Calculated properties

- Pd6Au5In in Immm, (001) surface plane, 18.7 Å thin film: HSE06 vacuum work function 5.15 eV
- NaBaHgBi in F-43m, neutral Na_Hg, 32-atom cell, μi = μi(pure element): MACE-MPA-0 (machine-learned potential) formation enthalpy 0.42 eV
- IrIn6Se2S in P1: mBEEF density of states within about 0.4 eV of the Fermi energy 0.209 states/eV per atom
- Y4O in Pm-3m, F_O, 1-in-8 replacement: r²SCAN density of states within about 0.4 eV of the Fermi energy 1.170 states/eV per atom